Calculated properties

- Cs2P3 [Fddd]: r2SCAN+rVV10 electron band mass 1.50 mₑ
- NpPb2RbCl8 [P2/m]: r2SCAN+U EFG tensor eigenvalue V_zz for Rb 2.05 ×10²¹ V/m², electric field gradient asymmetry η at the rubidium nucleus 0.12, absolute value of eQV_zz/h at the rubidium nucleus 6.62 MHz, frequency of the uppermost Rb NQR line 3.32 MHz, EFG tensor eigenvalue V_zz for Pb 9.99 ×10²¹ V/m², electric field gradient asymmetry η at the lead nucleus 0.92
- CoMgCsH6 [P312]: r2SCAN meta-GGA calculated minimum direct band gap 2.64 eV
- MgMnO3 [Pnma]: r2SCAN+U shifted to the HSE06 gap index of refraction along a at a wavelength of 589 nm 2.74, refractive index for 589 nm light polarised parallel to the b-axis 2.80, n (E ∥ c, λ = 589 nm) 2.64